MgZrIrCo in P4/nmm / optB86b-vdW+SOC / net magnetic moment: 0.10 μB per atom